Simulation summary

1. Y4CS3 [I4/mmm], (100) surface, 10.8 Å film: r²SCAN WF 2.2 eV
2. CaGeZn [P31m, #157], neutral Zn on the Ge site (ZnGe) (3-fold site), 27-atom supercell, referenced to the pure elements: PET-OMAD-S (machine-learned potential) defect formation enthalpy ΔHf 1.3 eV
3. Cs3GaP2 [P2_1/c, #14]: SevenNet-l3i5 (machine-learned potential) ΔEf -0.4 eV/atom
4. AlMnPt2 [P4/mmm, #123], (110)-oriented surface, 8.0-Å-thick slab: DFT-LDA (remark: not the ground state; doubtful: it includes the strain energy of another functional's geometry) surface formation energy 2.2 J/m2
5. Al3As5B2 [Imm2, #44], (100)-oriented surface, 7.4-Å-thick slab: GGA-PBEsol calculated direct band gap 0.411 eV
6. orthorhombic Sb2Se3 [Pnma, #62], ultrathin sheet, 1-layer-thick film: rev-vdW-DF2 calculated direct band gap 0.857 eV; vs measured: bulk Sb2Se3 (orthorhombic, Pnma): smallest direct gap = 1.17 eV (298 K)
7. Cs2Cu6S2SeTe [Cm, #8]: PET-OMAD-S (machine-learned potential) cell volume per atom 28 A^3/atom
8. In3SbTe2 [Immm, #71], (100)-oriented surface, 8.6-Å-thick slab: DFT-LDA WF 4.7 eV
9. Zr3ZnN [Cmcm], neutral Zr vacancy (15-fold site), 30-atom cell, from the pure elements: BEEF-vdW (remark: doubtful: it includes the strain energy of another functional's geometry) defect formation enthalpy ΔHf 3.2 eV
10. WPt2Cu [P4/mmm]: EAM (force field) min. optical phonon freq. at Γ (imag. as negative) 70.39 cm-1
11. Cu6La2P3 [P-62m, #189]: BEEF-vdW (remark: doubtful: it includes the strain energy of another functional's geometry) ΔEf -0.6 eV/atom
12. Al8Co2Fe [Immm, #71], neutral Co vacancy (VCo), simulation box of 33 atoms: PBEsol+DMFT (remark: not the ground state) max. long-lived d moment (PM state) 0.639 μB, largest instantaneous d-electron local moment 1.741 μB